Simulation summary

crystal & symmetry & case & functional & calculated E$_{gap}$ [eV] & expt. \\
\hline
SrPtZnGa & R3m & (11-20) surface, 10.9 Å film & revPBE & 0.00 & - \\
MgAg & R-3m & (11-20) surface, 8.9 Å film & BLYP & 0.00 & bulk MgAg (Pm-3m): band gap 0 eV (metallic, no gap) \\
orthorhombic MgCd$_2$Te$_3$(010) slab & Imm2, #44 & 6.9 Å thick & r2SCAN+rVV10 & 2.14 & - \\
NaLiTaNbO6 & R3 & - & rSCAN & 3.60 & - \\